compound	space group	case	functional	volume [Å³ per atom]
orthorhombic HfTa2NbO8	Imm2	-1% uniaxial deformation along [010]	PBE	12.1